## crednerite (CuMnO2), gap: own, wavelength: 248, period: 100, width: 30, height: 150
r2SCAN+U, with independent particles results
Re(ñ) of the film at 248 nm: 2.36
film k at 248 nm: 1.48

## MnPd3O6 [Cmmm, no. 65]
r2SCAN+U results
largest atom-resolved magnetic moment: 4.20 μB
μ_0M_s: 0.00 T
ferromagnetic stabilization energy relative to the lowest competing magnetic order: -30 meV per magnetic atom

## Ca3Ga2Si2 [Immm, no. 71]
r²SCAN results
E_f: -0.61 eV/atom

## Aurivillius-phase strontium bismuth titanate [Cmc2_1, no. 36]
r2SCAN+rVV10 results
magnetic moment per atom: 0.00 μB per atom

## Pd2SnAs [P2_1/c, no. 14]
r²SCAN results
mass density: 9.17 g cm⁻³
E_compound − E_competing phases: 47 meV per atom
E_coh: 3.99 eV/atom
density of states at the Fermi level: 0.39 per eV per atom

## Ti3VS6 [R-3]
r²SCAN results
largest atom-resolved magnetic moment: 1.99 μB
μ_0M_s: 0.00 T
unsigned degree of spin polarisation at E_F: 0.00 %
ferromagnetic stabilization energy relative to the lowest competing magnetic order: -12 meV per magnetic atom

## TiSn2O6 [P4_2/mnm, no. 136]
Boltzmann equation in r2SCAN results
relative coherence contribution to the lattice thermal conductivity at 300 K (BTE, r2SCAN): 2.84 %
lattice thermal conductivity anisotropy κ_max/κ_min at 300 K (r2SCAN): 1.19
lattice thermal conductivity along the least conductive direction at 300 K (r2SCAN): 17.65 W/m-K
mean relative phonon linewidth at 300 K (r2SCAN): 1.4 %
BTE-calculated mean phonon thermal conductivity κ_ph at 300 K using the r²SCAN functional: 18.79 W/m-K

## LaHfSbO6 [P312, no. 149]
HSE results
E_f: -2.80 eV/atom

## TiNb4Mo3 [Pmmm]
r²SCAN results
r2SCAN electron-phonon resistivity at 300 K in the lowest-resistivity direction, including any SOC correction: 14.19 μΩ·cm

## ordered In1.5Ga0.5O3 [R-3, no. 148]
r2SCAN+rVV10 results
highest AO figure of merit for longitudinal acoustic waves: 2.52 10⁻¹⁵ s³/kg
largest Brillouin scattering figure of merit n⁷p²/ρv: 115 10⁻⁹ m² s/kg
pressure coefficient of the mean refractive index: -4.12 10⁻³ per GPa
maximum stress-optic coefficient: 4.02 per TPa

## TiNb3C4 [Cmmm, no. 65]
r²SCAN results
r2SCAN Fermi-surface spread of the superconducting gap Δ_k, including any spin-orbit correction: 33 %
defect-free London length λ_L: 41 nm
r2SCAN superconducting coherence length in the clean limit, including any spin-orbit correction: 49 nm
λ × mean-squared phonon energy from r2SCAN (SOC correction included, if any): 1387 meV²
α²F-weighted log-average phonon energy from r2SCAN, including any correction for SOC: 30.5 meV

## yttrium disulfide [P2_1/c, no. 14], temperature: 300
Boltzmann equation in the hybrid HSE06 results
HSE06 lattice thermal conductivity κ_lat at 300 K, averaged over x, y and z: 2.86 W/m-K
phonon thermal conductivity κ_ph in the direction where it is lowest, from the Boltzmann equation with HSE06 at 300 K: 2.69 W/m-K
ratio of κ_L along the most conductive direction to that along the least conductive at 300 K (Boltzmann transport, HSE06): 1.13
HSE06 average phonon linewidth-to-frequency ratio at 300 K: 1.8 %
fractional contribution of the wave-like channel to κ_ph at T = 300 K (BTE, HSE06 force constants): 7.84 %

## Fe6Ga2Al [C2/m]
r²SCAN results
volume: 12.5 Å³ per atom

## SmPdGe [Pnma]
r²SCAN results
G-modulus: 49 GPa
Young's modulus: 126 GPa

## Sr2SbBr [R-3m, no. 166], temperature: 900, bands: hse06, carriers: holes, doping: 19
perturbation theory (r2SCAN) results
high-frequency dielectric constant used as input to AMSET: 5.7

## chalcopyrite zinc tin phosphide
HSE06 with spin-orbit coupling where it matters, at 300 K results
hole density-of-states effective mass (HSE06): 0.73 m₀

## Hf2CN [R-3m, no. 166]
r²SCAN results
median-to-maximum ratio of the plasma frequencies along the three principal axes: 1
solar-weighted absorptance of a planar surface: 37 %
daylight transmittance at a film thickness of 200 nm: 0.00 %
negative of the ratio of the real to the imaginary part of the permittivity at 555 nm: 0.21
spectral reflectance at 555 nm: 31 %
difference in %R between polarizations (λ = 555 nm): 3 points

## Cu2HgSiS4 [Pmn21]
r²SCAN results
E_f: -0.50 eV/atom

## ZrSn4O10 [P-1]
r²SCAN results
theoretical energy gap: 2.55 eV

## HgGa2Se3 [P2_1/m, no. 11]
r²SCAN results
volume: 32.0 Å³ per atom

## Rh5Cu [P4/mmm, no. 123]
vdW-DF-cx results
magnetic moment per atom: 0.00 μB per atom

## Li4NiFe3(PO4)4 [Pm]
derived from displacements and Berry phases for the dielectric response (r2SCAN+U) results
wavenumber of the lowest infrared-active vibration: 183 cm⁻¹

## Sc3HfN4 [Pm-3m, no. 221]
r²SCAN results
magnetic moment per atom: 0.00 μB per atom

## Y3InN2 [P63/mmc]
Boltzmann equation in r2SCAN results
relative coherence contribution to the lattice thermal conductivity at 300 K (BTE, r2SCAN): 2.36 %
mean relative phonon linewidth at 300 K (r2SCAN): 2.1 %